ZrSiO4 in I41/amd, Al on Si's site next to interstitial H, charge 0, atom: O with 1 Al at 1.71 Å and 2 Zr at 2.04 to 2.21 Å, 1.7 Å from the defect; r2SCAN ΔSCF (remark: such values missed their lab check); O 1s core-level shift relative to the perfect crystal -0.79 eV; initial-state term of ΔE_B(O 1s) (defective minus perfect crystal) -0.65 eV; ΔE_B(O 1s) due to final-state effects (vs. the pristine host) -0.14 eV
Si-doped GaSb (F-43m, 5.5×10²⁰ cm⁻³, 3.12% of Sb sites substituted), periodically arranged neutral dopants, cell fixed to the undoped r2SCAN+rVV10 one; r2SCAN meta-GGA (remark: not checked against measurements); calculated bandgap variation arising from impurity-induced lattice strain alone 0.069 eV
α-cristobalite SiO₂(101) surface with a coverage of 4.9 Cl/nm², etch step (*O)2SiCl2 + HF(g) → (*O)SiCl2F + *OH (HF breaking the Si-O back bond; once the site has reacted with 1 HCl), supercell cross-section 1.63 nm²; transition-state theory on RPBE//r2SCAN+rVV10 (remark: r2SCAN+rVV10 missed its lab check on barriers); log10 of the elementary-step rate per free surface site in s⁻¹ from the gas at p = 1 Torr and T = 25 °C -23.7; log10 of the elementary-step rate per free surface site in s⁻¹ from the gas at p = 1 Torr and T = 250 °C -12.6; log10 of the elementary-step rate per free surface site in s⁻¹ from the gas at p = 1 Torr and T = 600 °C -6.7
In-Zn-O in the amorphous phase (In:Zn at. ratio 5:1), O atom (bonded to 3 In and 1 Zn; 3.72 Å from the defect) at an O vacancy (charge +2; the missing O was bonded to 3 In; nearest metals In at 1.9 Å, In at 2.0 Å, In at 2.2 Å, In at 3.7 Å and In at 3.9 Å); LAK on r2SCAN geometries (remark: such values missed their lab check; a learned potential made the glass); ¹⁷O quadrupole coupling constant (C_Q) 2.61 MHz
CdMg₃Te₄ in P4̄3m, No. 215, silicon-for-tellurium substitution, ordered alloy; r2SCAN+rVV10 with HSE06 band edges (remark: spin-orbit coupling matters here, and is left out; the host's gap may be too narrow); ε(2+/0) − E_v 0.76 eV; E_c − ε(2+/0) 1.99 eV; ε(0/-) − E_v 1.40 eV; E_c − ε(0/-) 1.35 eV; ε(-/2-) − E_v 2.23 eV; E_c − ε(-/2-) 0.52 eV
wurtzite GaN in P63mc, Mn on Ga's site next to Sn on Ga's site, net spin 4 μB at charge +1 and 5 μB at charge 0; HSE06 hybrid DFT; ε(+/0) − E_v 1.22 eV; E_c − ε(+/0) 1.99 eV
silver at the coincidence-lattice interface of molybdenum (110) with the nitrogen-terminated (111) face of TiN, area per solute 0.98 nm², supercell with 14:13 surface cells, rotation angle 0.8°, in-plane strains in TiN of 0.2% and -2.7%; RPBE (remark: the same calculation in r2SCAN missed its lab check; an idealized interface, with no sites tried inside the TiN; the fracture surfaces are metastable); Rice-Wang change in cleavage work per impurity atom (negative when embrittling), impurity left on the Mo side of the cleaved interface -1.88 eV
RuCp2 adsorbed on bare rutile GeO2(110), adsorbed as the whole molecule, 0.93 per square nanometre; ωB97M-V//r2SCAN+rVV10 (remark: not checked against measurements; depends on the slab's thickness); E_ad (negative values indicate attraction to the surface) -1.07 eV
the reaction HCOOH* → HCOO* + H* on Ru(10-15) precovered with 8.9 CO per nm², 1.35 nm² cell; optB88-vdW//rev-vdW-DF2 (remark: the same calculation in rev-vdW-DF2 missed its lab check on clean surfaces' barriers; the search may have missed a lower arrangement of the layer); reverse barrier referenced to the products adsorbed separately 1.04 eV; transition-state energy relative to that on the clean surface, both referenced to the gas phase 0.46 eV
a-Al₂O₃ with 7.2 surface OH sites per nm², band of the bend of OH bonded to Al (mixed with the antisymmetric Al-O stretch of OH bonded to three Al; the lower in wavenumber of 2 such; one mode per cell) at the reacting site before the step O-H* + HfCl4 → O-HfCl3* + HCl, supercell cross-section 1.1 nm²; r2SCAN+rVV10 (remark: one small patch, and a learned potential made the glass; other bonds also changed, which the equation doesn't show; less sure, as it couples to atoms that were held); contrib. of named motion to band 54 %
c-Si, gallium–sulfur defect pair (Ga_Si–S_Si), charge 0, spin 1/2, about C3v symmetry, nucleus: Si with 4 Si at 2.35 to 2.37 Å, 3.78 Å from the atom with the most spin, mean of 6 alike; PBEsol on HSE06 geometries (remark: probably depends on the cell's size; the isotropic part lacks core polarization); A_iso(²⁹Si) -14.7 MHz; anisotropic ²⁹Si hyperfine constant b (A∥ = a + 2b) -0.71 MHz
In-Zn-O in the amorphous phase (In:Zn at. ratio 1:3), Zn atom (bonded to 4 O at 1.91 to 2.06 Å), pristine, quenched model 5; LAK on r2SCAN geometries (remark: such values missed their lab check; a learned potential made the glass); nuclear quadrupole coupling constant C_Q of ⁶⁷Zn 29.4 MHz
hydroxylated hexagonal La₂O₃(0001) with 10.0 × 10¹⁴ OH per cm², band of the antisymmetric La-O stretch of O bonded to three La and Si (mixed with the skeletal bend at Si bonded to three C and O; skeletal bend at La bonded to six O; one mode per cell) at the reacting site after the step O-H* + SiMe3(NMe2) → O-SiMe3* + HNMe2, supercell cross-section 1.2 nm²; rev-vdW-DF2 (remark: not checked against measurements; one of several forms of this termination; the product may have lower forms; less sure, as it couples to atoms that were held); IR intensity per cell with the field normal to the surface 0.0 km/mol
m-O₂Zr, magnesium–titanium defect pair (Mg_Zr–Ti_Zr), charge -1, spin 1/2, about C1 symmetry, nucleus: O with 3 Zr at 2.06 to 2.22 Å, 2.62 Å from the atom with the most spin; r2SCAN on HSE06 geometries (remark: this charge is never the stable one; the sign means little, as η is near 1); ¹⁷O quadrupolar coupling constant C_Q -1.66 MHz
the aqueous cleavage of the Si-N bond of Si(OH)3-NHSiH3 (a cluster model of silicon nitride) by F⁻, 4 further explicit waters, etchant at 1 mol/L, associative path; LC-ωPBE-D3(BJ)/SMD//B3LYP-D4 (remark: this method missed its lab check; in ωB97M-V/SMD it lies below a neighboring minimum, so is no barrier from that side); ΔG(TS3, H transfer) vs. separated reactants at 25 °C 50.9 kJ mol⁻¹; free energy of the Si–N bond-breaking transition state TS4 relative to the isolated reactants at 25 °C 36.0 kJ mol⁻¹
β-ZrF₄(100) surface, ligand transfer F* + GaCl3 → Cl* + GaFCl2, which hands Cl to a top Zr atom (originally bonded to 6 F), 1.54 nm^2 surface supercell; RPBE//r2SCAN+rVV10 (remark: not checked against measurements); E_ads before reaction (negative = bound) 0.12 eV; energy change of reaction, separated reactants to products after desorption 0.72 eV; ΔE_rxn (separated reactants → adsorbed products, before desorption) 0.56 eV; desorption energy of the product molecule 0.16 eV
monoclinic HfO₂, zirconium–nitrogen defect pair (Zr_Hf–Nᵢ), charge +2, spin 1/2, about C1 symmetry, nucleus: Hf with 7 O at 2.03 to 2.43 Å, 3.28 Å from the atom with the most spin; HSE06 hybrid DFT (remark: the isotropic part lacks core polarization); ¹⁷⁷Hf principal hyperfine coupling constant (smallest in magnitude) 8.87 MHz; ¹⁷⁷Hf principal hyperfine coupling constant (middle by magnitude) 9.01 MHz; ¹⁷⁷Hf A-tensor eigenvalue of largest magnitude 12.5 MHz
the reaction H2* → 2 H* on Al-terminated Al3Ta(110) precovered with 8.6 Cl per nm², 1.4 nm² cell; harmonic transition-state theory on rev-vdW-DF2 (remark: this method missed its lab check on clean surfaces' barriers; the layer has a lower arrangement that the search missed; the surface itself rearranges; may include a further rebuilding of the surface; the saddle is mainly another motion than the bond's breaking); log10 γ (reaction probability per gas-phase collision with the surface, no blocking by the layer, 300 °C) -7.7
regular Si-Si bond with added H near the interface of SiO₂ on relaxed Si₀.₅Ge₀.₅(001), at a depth of 0.7 Å in the Si₀.₅Ge₀.₅ from interface 2; HISS (remark: one site in one model; a metastable level in HSE06; the same calculation in HSE06 missed its lab check); ε(+1/0) − E_VBM, Si₀.₅Ge₀.₅ 0.67 eV
sinoite (N₂OSi₂), chromium diffusing interstitially, path: the lowest for long-range travel along one line, charge +1; r2SCAN meta-GGA (remark: the supercell may bias an open shell's anisotropy; not checked against measurements); slope of migration energy vs. tensile biaxial strain in the (001) plane -90 meV/%; strain derivative of the migration barrier for uniaxial stress along [100] (tensile strain positive) -2 meV/%
bixbyite In2O3 in Ia-3, Rh on In's site, on the In site with 6 O neighbours at a mean 2.18 Å, net spin 1 μB at charge +1 and 0 μB at charge 0; DD-r2SCAN (remark: the host also self-traps holes; such values missed their lab check); free-to-bound emission linewidth at 0 K (hole capture in charge state 0) 0.44 eV
polar o-HfO₂ with 6.25% of the cations replaced by Sc and 1.56% of the O sites left vacant as compensation, (001) thin film, in-plane biaxial strain -2%, one Hf₃₀Sc₂O₆₃ quasirandom supercell, homogeneous ferroelectric switching along the polar/spacer layer-exchange path; r2SCAN+rVV10; V/N_cation at the transition state 32.18 Å3; calculated bandgap (at the transition state) 4.51 eV
rutile SnO2 in P42/mnm, Sc on Sn's site, in its lowest form at each charge; HSE06 hybrid DFT (remark: the supercell may bias an open shell's anisotropy; not checked against measurements); lowest eigenvalue of the elastic dipole tensor in charge state +1, with the Fermi level at the VBM (positive for lattice expansion) -2.7 eV; intermediate principal value of the force dipole tensor (elastic dipole, positive for dilation of the crystal) in the +1 charge state, E_F at the valence band top 6.1 eV; largest principal elastic dipole component, q = +1, Fermi level referenced to and set at the VBM (positive sign for lattice dilation) 13.5 eV
Pd substituting for Zr in amorphous Cu₅₀Zr₅₀, site-averaged; r2SCAN meta-GGA (remark: not checked against measurements; a learned potential made the glass; only 1 site gave a value); E_sub (vs. bulk Pd and bulk Zr) -0.52 eV
diffusion of the pair of substitutional B and a vacancy on Si sites along the (211) twin boundary in C11b WSi2; RPBE (remark: not checked against measurements); ΔE_seg (reference: same defect in bulk WSi₂, negative = segregation favored) -1.59 eV
diffusion of the interstitial C along the Σ9 (221)[1-10] symmetric tilt grain boundary in CsCl-type RuAl; GGA-PBEsol (remark: not checked against measurements); energy barrier to migration along [11̄0] 1.42 eV; energy barrier to migration along [114̄] 2.15 eV; excess migration barrier over bulk for the easiest direction -0.30 eV; migration barrier in the easiest direction minus the bulk's, plus the segregation energy -1.27 eV
cubic AsB in F4̄3m, No. 216, bismuth-for-boron substitution, total magnetization (μB): 0 for q = +2, 1 for q = +1; DD-r2SCAN (remark: such barriers missed their lab check, and real ones can be far lower); E_b,p (classical, CC diagram, q = +1 before capture) 0.73 eV; E_b (Marcus), hole capture, q = +1 0.70 eV
TiN(001)/HfO₂(010)/TiN(001) heterostructure with HfO₂ in the monoclinic phase, La on Ti's site (1.0 Å outside the electrode's outer plane; nearest its centre are La at 0.0 Å, O at 2.3 Å and N at 2.4 Å) in a stack; PBEsol on r2SCAN geometries (remark: atoms' shifts narrowly missed their lab check; one small model of the interface; the stack has a lower, rebuilt form; includes a wider rearrangement of the stack); initial-state O 1s BE shift due to the defect for the atom with the higher of 2 distinct values 3.1 Å from its center 0.34 eV; defect-induced N 1s BE shift in the initial-state approximation (one atom, 3.2 Å from the defect center) -0.30 eV; defect-induced O 1s BE shift in the initial-state approximation (one atom, 3.2 Å from the defect center) 0.11 eV; defect-induced Hf 4f BE shift in the initial-state approximation (one atom, 3.4 Å from the defect center) 0.17 eV; defect-induced Ti 2p BE shift in the initial-state approximation (one atom, 3.4 Å from the defect center) -0.03 eV; defect-induced Hf 4f BE shift in the initial-state approximation (one atom, 3.5 Å from the defect center) 0.08 eV
CH₃Cl adsorbed on tetragonal MoSi₂(110) with mixed Mo/Si termination; detailed balance with unit sticking on rev-vdW-DF2 (remark: this method missed its lab check on binding energies); log10 k_des(200 °C) in s⁻¹ 8.0; log10 k_des(300 °C) in s⁻¹ 9.2; log10 k_des(400 °C) in s⁻¹ 10.0
β-Ga₂O₃ in C2/m, No. 12, fluorine–iron defect pair (F_O–Fe_Ga), charge +1, spin 5/2, on the O site with 3 Ga at a mean 1.91 Å and the Ga site with 6 O at a mean 2.00 Å, about C1 symmetry, nucleus: F with 2 Ga at 1.92 to 2.20 Å and 1 Fe at 2.19 Å, part of the defect, 2.19 Å from the atom with the most spin; r2SCAN on HSE06 geometries (remark: in a test radical the isotropic part was over 25% off the all-electron value); ¹⁹F isotropic hyperfine interaction A_iso 55.1 MHz; ¹⁹F dipolar hyperfine coupling T (A∥ = A_iso + 2T) 15.8 MHz
clean (0001) surface of cobalt, C atom (bonded to H and 2 N; C-N 1.33 to 1.35 Å) of intact adsorbed 1,2,4-triazole, θ = 1.19 nm⁻²; PBEsol ΔSCF on r2SCAN+rVV10 geometries (remark: its lab check passed, but had no case like this); binding energy of the C 1s photoemission line (zero at the Fermi level, calibrated using one measured line) 285.77 eV
the product complex of the gas-phase abstraction HfF4 + SiCl3 → HfF3 + SiCl3F, doublet; PW6B95-D3(BJ)//ωB97X-D3(BJ) (remark: not checked against measurements; strong spin-orbit coupling is left out); ΔH(298 K) relative to separated reactants -34.4 kJ mol⁻¹